DFT results

formula, symmetry, case, method, on-site Coulomb repulsion U for 4f electrons by the constrained-occupation method [eV]
EuH2, Pnma, valence: 2, GGA-PBEsol, 6.00